Calculations on the formation of 2 OH_ads from H2O2_ads on the Rh(111) surface initially covered with 1.9 × 10¹⁴ Cp per cm² (1.57 nm² cell) with harmonic transition-state theory on rev-vdW-DF2 (remark: this method missed its lab check on clean surfaces' barriers) yield a log₁₀ of the forward rate constant kf (s⁻¹) at 200 °C of 12.9, a log₁₀ of the forward rate constant kf (s⁻¹) at 300 °C of 12.9, a log₁₀ of the forward rate constant kf (s⁻¹) at 400 °C of 12.9 and a log10 kb (s⁻¹ per site, unit coverages) at 300 °C of -10.4.
Calculations on the reaction AlH3(N(CH3)3)* → AlH3* + N(CH3)3* on Al-terminated Al3Ti(110) precovered with 17.9 Ti per nm² (1.4 nm² cell) with harmonic transition-state theory on rev-vdW-DF2 (remark: this method missed its lab check on clean surfaces' barriers; the program warned about an electronic state; an adsorbed state may be short-lived; it may split as it lands; the surface itself rearranges; may be too fast, as any rise to the separated fragments isn't counted; further bonds break past the saddle) yield a log₁₀ of the forward rate constant kf (s⁻¹) at 200 °C of 5.5, a log₁₀ of the forward rate constant kf (s⁻¹) at 300 °C of 7.0 and a log₁₀ of the forward rate constant kf (s⁻¹) at 400 °C of 8.1.